{"formula": "methylated silica glass (SiCOH) with three Si atoms per methyl group (simulation cell Si₃₀C₁₀O₅₅H₃₀)", "case": "one CH4 molecule, lowest-energy interstitial site of one cell, centre 3.06 Å from the nearest pristine host atom, shortest nonbonded contact H···H 2.83 Å, static configuration", "xc": "r2SCAN+rVV10", "remark": "the glass is a bond-switching model", "highest harmonic frequency of the guest (host atoms fixed) [cm-1]": 3130, "2nd highest harmonic vibrational wavenumber of the guest in the rigid glass [cm-1]": 3130, "3rd highest harmonic vibrational wavenumber of the guest in the rigid glass [cm-1]": 3120, "4th largest harmonic wavenumber of the guest species with the host immobilized [cm-1]": 3010, "5th largest harmonic wavenumber of the guest species with the host immobilized [cm-1]": 1540, "6th largest harmonic wavenumber of the guest species with the host immobilized [cm-1]": 1540}
{"formula": "surface reaction NH₃(ads) + Cl(ads) → NH₂(ads) + HCl(ads) on Co/Si-terminated CoSi(100)", "xc": "rev-vdW-DF2", "nitrogen-hydrogen distance in the activated complex (bond being broken) [angstrom]": 1.85, "H–Cl distance in the transition state, forming bond [angstrom]": 1.35, "absolute value of the transition-state imaginary frequency, frozen slab [cm-1]": 205, "net charge on the adsorbate at the saddle point (Bader partitioning) [e]": -0.65, "zero-point vibrational energy correction to the forward reaction barrier [eV]": -0.15}
{"formula": "α-cristobalite SiO2(101) with 4.9 single silanols per nm²", "case": "reaction O-BCl2* + H → O-BCl* + HCl (ligand's removal by a hydrogen atom; following O-H* + BCl3 → O-BCl2* + HCl; the grafted B is bonded to one O of the surface), 1.63 nm² cell", "xc": "RPBE//r2SCAN+rVV10", "remark": "not checked against measurements", "pre-reaction adsorption energy, negative when bound [eV]": 0.07, "E(separated products) − E(separated reactants) [eV]": 0.34, "ΔE_rxn from the separated reactants to the adsorbed products, prior to desorption [eV]": 0.22, "desorption energy E_des (gaseous product) [eV]": 0.13}
{"formula": "wurtzite BeO", "sg": "P63mc", "case": "interstitial H, charge +1, no free-carrier scattering, 1e20 defects/cm³", "xc": "PBEsol (partly with r2SCAN force constants) + T-matrix and Boltzmann transport", "remark": "the same calculation in r2SCAN missed its lab check on dopants that give free carriers; the defect's scattering is probably a little low; rough, as an atom is too loosely held to be harmonic", "average inverse relaxation time for phonon-defect scattering at 3 THz (force-constant change ΔK only) [ns⁻¹]": 59, "average inverse relaxation time for phonon-defect scattering at 4 THz (force-constant change ΔK only) [ns⁻¹]": 450, "average inverse relaxation time for phonon-defect scattering at 6 THz (force-constant change ΔK only) [ns⁻¹]": 140, "average inverse relaxation time for phonon-defect scattering at 8 THz (force-constant change ΔK only) [ns⁻¹]": 69, "average inverse relaxation time for phonon-defect scattering at 12 THz (force-constant change ΔK only) [ns⁻¹]": 83, "average inverse relaxation time for phonon-defect scattering at 16 THz (force-constant change ΔK only) [ns⁻¹]": 130}
{"formula": "zinc-blende gallium phosphide", "sg": "F4̄3m", "case": "Hf atom occupying a Ga lattice site", "xc": "r2SCAN with HSE06 band edges + a polaron self-interaction correction", "remark": "a charge may not be stable; this method missed its lab check on levels", "zero-phonon line (ZPL) for hole capture at q = 0 [eV]": 1.49, "lattice relaxation energy for hole capture by the 0 charge state [eV]": 0.11, "spectral width of the emission at T = 300 K (h⁺ capture, initial q = 0) [eV]": 0.18}
{"formula": "polar orthorhombic (Pca21) HfO2 with Gd on 6.25% of the cation sites, Ti on 3.12% of the cation sites and compensating vacancies on 1.56% of the O sites", "case": "stress-free, one quasi-random Hf29Gd2TiO63 cell", "xc": "r2SCAN+rVV10", "remark": "not checked against measurements", "arithmetic mean of the Voigt and Reuss bulk moduli [GPa]": 220, "Hill average of the shear modulus, μH [GPa]": 108}
{"formula": "the Hf adatom on Hf/Si-terminated C49 HfSi2(001)", "case": "ideal cut", "xc": "r2SCAN", "remark": "not checked against measurements; its lowest form is Hf on Si's site plus Si adatom; a lower path may exist; uses lower magnetic states in which it wasn't relaxed; this ideal face wouldn't be stable in equilibrium", "ν0 across [100] from the Vineyard formula [THz]": 5.9, "imaginary frequency at the top of the migration barrier across [100], given as a positive number [THz]": 1.8}
{"formula": "the reaction MoO2I* → MoO2* + I* on Si-terminated tetragonal MoSi2(112)", "xc": "rev-vdW-DF2", "remark": "this method missed its lab check; the surface itself rearranges", "reaction barrier measured from the adsorbed reactant [eV]": 0.06}
{"formula": "amorphous indium gallium zinc oxide with an atomic ratio of In:Ga:Zn = 10:1:1", "case": "O atom (bonded to 3 In; 3.03 Å from the defect) at an O vacancy (charge +2; the missing O was bonded to 3 In and 1 Zn; nearest metals Zn at 2.1 Å, In at 2.2 Å, In at 2.3 Å, In at 2.3 Å and Ga at 3.4 Å)", "xc": "HSE06 on r2SCAN geometries", "remark": "such values missed their lab check; a learned potential made the glass", "¹⁷O quadrupolar coupling constant C_Q [MHz]": 5.89}
{"formula": "Hf₂Si (dihafnium silicide)", "sg": "I4/mcm", "case": "Hf-on-Si antisite defect", "xc": "RPBE + dilute-defect thermodynamics", "remark": "not checked against measurements", "low-temperature effective formation energy at exact stoichiometry [eV]": 3.64}
{"formula": "the gas-phase dissociation GeOCl2 → GeOCl + Cl", "xc": "PBE0-D3(BJ)//ωB97X-D3(BJ)", "remark": "not checked against measurements", "BDE(0 K) [eV]": 3.27}
{"formula": "SiH₄* dissociation to SiH₃* + H* on F/Mo(110) with 10.7 F atoms/nm²", "case": "A = 1.12 nm²", "xc": "optB88-vdW//rev-vdW-DF2", "remark": "the same calculation in rev-vdW-DF2 missed its lab check on clean surfaces' barriers; the layer has a lower arrangement that the search missed; the layer rearranges into a higher form than its reference, and a lower one may exist; the top lies below the separated reactants or products", "ETS − E(gas-phase reactant) [eV]": -1.22}
{"formula": "aqueous [Cu(C2H4NO2)2]⁻", "case": "T-shaped, singlet, ligand bound by 2 amine N and 1 carboxyl O; ligand, in any protonation state: glycinate", "xc": "B3LYP-D4/C-PCM with 12 explicit outer waters", "average bond distance between Cu and the amine N of the ligand [angstrom]": 1.964, "mean copper–carboxyl oxygen bond length [angstrom]": 2.341, "count of donated hydrogen bonds to outer-sphere water": 3, "number of H-bonds accepted from outer-shell waters": 8}
{"formula": "(001) face of bare monoclinic WO₃", "case": "ordered monolayer of the sulfonic acid C18H38O3S (R-SO3H → RSO3* + H*, R = octadecyl, H* on a surface anion), areal density 3.69 nm⁻², 2-molecule supercell", "xc": "rev-vdW-DF2", "N_gauche in the tails [per cell]": 0, "average number of bonds to the surface [per molecule]": 1, "average length of the bonds between the molecule's oxygen and surface tungsten [angstrom]": 2.09}
{"formula": "Cu (111), bare", "case": "reaction [C6H6N]* + RuCp2 → C5H5* + [C6H6N]Ru(C5H5) (RuCp2 = bis(cyclopentadienyl)ruthenium) at a full inhibitor layer of aniline (bound by aniline → C6H6N* + ½ H2; 5.4 per nm²), 10 Pa gas pressure, 1.48 nm² cell", "xc": "transition-state theory on rev-vdW-DF2//r2SCAN+rVV10", "remark": "not checked against measurements; a higher saddle may lie on the way; a surface atom is drawn up, over an unknown barrier; an inhibitor lifts off the surface, over an unknown barrier; from a constrained structure, not a true saddle; includes a rearrangement of the surface; the products lie above the transition state; the top may be a constrained point on the way into the layer; with estimated vibrations", "log10 of the forward rate constant from the adsorbed state (s⁻¹) at 250 °C": -19.0}
{"formula": "NiAl (nickel monoaluminide)", "sg": "Pm3̄m", "case": "substrate-free layer, 0.72 nm thick, parallel to the (100) plane, 5-atomic-layer slab, Al termination on both surfaces, ordered Cl overlayer adsorbed on the upper one at a coverage of 6.1 atoms/nm², 300 K, current ∥ [010]", "xc": "r2SCAN", "remark": "not checked against measurements; for the clean film: a slightly lower magnetic state may exist", "ballistic conductance normalized to the clean-film value in the same crystallographic direction": 0.633}
{"formula": "neutral Be atom interacting with a neutral Cl atom in vacuum", "case": "most stable electronic state found, E = 0 for the dissociated atoms", "xc": "scalar-relativistic Hartree-Fock", "remark": "not checked against measurements", "potential energy of interaction with the atoms 1.3 Å apart [eV]": 2.207, "potential energy of interaction with the atoms 1.4 Å apart [eV]": -0.520, "potential energy of interaction with the atoms 1.5 Å apart [eV]": -2.158}
{"formula": "amorphous In-Ga-Zn oxide (In:Ga:Zn = 5:1:3)", "case": "In atom (bonded to 5 O; to 6 O without the defect; 3.45 Å from the defect) at interstitial H (charge +1; as a hydroxyl; nearest metals Zn at 2.3 Å, Zn at 2.6 Å, In at 2.6 Å, In at 2.6 Å and Ga at 2.8 Å)", "xc": "HSE06 on r2SCAN geometries", "remark": "such values missed their lab check, which had only other elements; a learned potential made the glass", "¹¹⁵In nuclear quadrupole coupling constant (C_Q) [MHz]": 147}
{"formula": "Rh_2 on clean α-Al₂O₃(0001)", "case": "lowest total energy among the structures sampled, no cluster-surface reaction", "xc": "HSE06+D3(BJ)//r2SCAN+rVV10", "remark": "the same calculation in r2SCAN+rVV10 missed its lab check; the flat form isn't level", "energy per atom to break the cluster up completely into isolated adatoms on the surface [eV]": 0.55, "reaction energy for cluster(N) → cluster(N−1) + isolated adatom, all adsorbed [eV]": 1.10, "average binding energy per atom of the supported cluster, free-atom reference (positive = bound) [eV]": 2.46}
{"formula": "TiSi (titanium monosilicide)", "sg": "Pnma", "case": "0.2 at.% Si-rich", "xc": "RPBE + transition-state theory with r2SCAN vibrations", "remark": "the same calculation in r2SCAN missed its lab check on diffusion in compounds; leaves out a mechanism that could be faster; a lower path may exist", "activation energy for net-transport (not tracer) diffusion of Ti along the b axis at 300 °C [eV]": 2.54, "lg D of Ti parallel to b at 100 °C, mass-transport diffusivity rather than tracer diffusivity, D in cm² s⁻¹": -39.4, "lg D of Ti parallel to b at 300 °C, mass-transport diffusivity rather than tracer diffusivity, D in cm² s⁻¹": -27.4, "lg D of Ti parallel to b at 400 °C, mass-transport diffusivity rather than tracer diffusivity, D in cm² s⁻¹": -24.1}
{"formula": "zinc-blende indium phosphide", "case": "In vacancy neighboring a P vacancy, charge-state-specific ground-state geometry", "xc": "r2SCAN", "(0/+) CTL above the VBM [eV]": 0.09, "pressure coefficient of the (+1/0) charge transition level with respect to the valence band edge [meV/GPa]": -36, "pressure coefficient of the depth of the (+1/0) charge transition level below the conduction band edge [meV/GPa]": 121}
{"formula": "Heusler YAu2In", "sg": "Fm-3m", "xc": "r2SCAN + Boltzmann transport with electron-phonon scattering", "remark": "this method missed its lab check; the phonons aren't converged", "intrinsic (phonon-limited) resistivity ρ at 295 K [μΩ·cm]": 21.2, "carrier mean free path of the electrons at 295 K, as the ρλ product over the electron-phonon resistivity [nm]": 5.48}
{"formula": "amorphous Si₃N₄ with 4.3 NH₂ and 4.3 NH per 100 Å² of surface", "case": "(2,4-dimethylpentadienyl)(ethylcyclopentadienyl)ruthenium adsorbed on a full inhibitor layer of acetic acid (bound by AcOH + NH2* → C2H3O2* + NH3; 4.3 per nm²), 10 Pa gas pressure, 1.16 nm² cell", "xc": "transition-state theory on ωB97M-V//r2SCAN+rVV10", "remark": "not checked against measurements; one patch of a glass that a learned potential made; the slab has a lower form; with estimated vibrations", "log₁₀ of the equilibrium fractional surface coverage of the undissociated molecule at 250 °C, reactions excluded": -5.2}
{"formula": "c-boron nitride", "case": "Sb atom occupying a B lattice site, 1 × 10²⁰ cm⁻³ defects in the +1 charge state, 1 unpaired electron each, excluding scattering by free carriers", "xc": "HSE06 (partly with r2SCAN force constants) + T-matrix and Boltzmann transport", "remark": "the same calculation in r2SCAN missed its lab check on dopants that give free carriers; leaves out scattering by the defect's spin or reorientation; from a small supercell, whose images affect the defect strongly", "phonon thermal conductivity at 300 K with the defect's mass mismatch but unchanged force constants [W/(m K)]": 346}
{"formula": "amorphous In2O3", "case": "O atom (bonded to 3 In; to 4 In without the defect; 2.97 Å from the defect) at an O vacancy holding one H (charge +1; as H on metal; the missing O was bonded to 3 In; nearest metals In at 1.6 Å, In at 2.2 Å, In at 2.4 Å, In at 3.1 Å and In at 3.8 Å)", "xc": "r2SCAN", "remark": "such values missed their lab check; a learned potential made the glass; includes a lasting rearrangement of the glass", "¹⁷O quadrupolar coupling constant C_Q [MHz]": 3.76, "electric field gradient asymmetry parameter": 0.70}
{"formula": "gas-phase reaction Se(vinyl)Cl → SeCl + vinyl", "xc": "PBE0-D3(BJ)", "remark": "not checked against measurements", "bond dissociation enthalpy, ΔH_298 [kJ/mol]": 297.6, "ΔS(298 K, 1 bar) for the reaction [J/(mol K)]": 161}
{"formula": "amorphous In-Zn oxide (In:Zn = 1:1)", "case": "O atom (of those within 4 Å) whose 1s level changes most at an O vacancy (charge +2)", "xc": "LAK with a full core hole on r2SCAN geometries", "remark": "such values missed their lab check; a learned potential made the glass; some sites aren't minima in HSE06; some sites include a lasting rearrangement of the glass", "O K-edge XANES onset energy shift with respect to the same atom in the defect-free host, 16-site average [eV]": -0.27, "lowest value over 16 sites of the oxygen K-edge X-ray absorption onset shift, referenced to the same atom without the defect [eV]": -0.79, "O K-edge absorption onset shift relative to the same atom without the defect, maximum over 16 sites [eV]": 0.24, "1σ(ΔE_onset) for O K-edge absorption over 16 sites [eV]": 0.30, "O K-edge onset shift relative to the same atom without the defect, averaged over the 6 sites bonded to 2 In and 2 Zn [eV]": -0.29, "O K-edge onset shift relative to the same atom without the defect, averaged over the 4 sites bonded to 3 In and 1 Zn [eV]": -0.13}
{"formula": "hydroxylated monoclinic HfO2(-111), with 2.3 terminal OH and 2.3 bridging OH per nm²", "case": "B atom (bonded to 4 H and B; one of 2 alike) of intact adsorbed B2H6, coverage 0.76 per nm²", "xc": "PBEsol ΔSCF on r2SCAN+rVV10 geometries", "remark": "its lab check passed, but had no case like this; at best metastable, as a reacted form is lower", "EB(B 1s) (adsorbate-free surface E_vac = 0, calibrated to one experimental line) [eV]": 195.65}
{"formula": "substitutional N at the O site in a-InGaZnO with In:Ga:Zn = 3:2:1", "case": "O site, first shell in the undefected cell: 2 Ga at 1.85, 1.97 Å + 2 In at 2.25, 2.63 Å", "xc": "r2SCAN", "remark": "a learned potential made the glass; not checked against measurements, and a related check on crystals missed; a single hole may be bound too weakly; one site in one model", "(0/+) CTL below the CBM [eV]": 1.24, "(0/+) CTL above the VBM [eV]": 0.21}
{"formula": "SiCl₃CH₃ adsorbed on the Ru (0001) facet", "xc": "rev-vdW-DF2", "remark": "this method missed its lab check", "ΔE_ads (negative for stable adsorption) [eV]": -0.66, "formation energy referenced to gas-phase CH₄, SiH₄, HCl and H₂ [eV]": -3.04}
{"formula": "chlorine replacing ruthenium at a Σ5 (310)[001] symmetrical tilt boundary in CsCl-structured RuAl", "case": "segregant areal density 1.18 nm^-2", "xc": "r2SCAN", "smallest distance between an chlorine atom and any aluminum atom [angstrom]": 2.32, "smallest distance between an chlorine atom and any ruthenium atom [angstrom]": 2.33, "net Bader charge of the Cl solute atom [e]": -0.82, "grain boundary expansion relative to the clean boundary, measured along the boundary normal [angstrom]": 0.08}
{"formula": "(In, Ta) co-doped rutile TiO₂ with 1 In and 1 Ta on Ti sites in 8 formula units", "case": "energetically most favorable arrangement found, stress-free (P1), referred to the ideal rutile cell with a ≤ b", "xc": "PBEsol", "remark": "the same calculation in PBEsol on the r2SCAN+rVV10 structure missed its lab check; functionals give different space groups", "a-axis high-frequency permittivity ε∞": 6.41, "ε∞ (E ∥ b)": 6.42, "ε∞ along c": 7.50}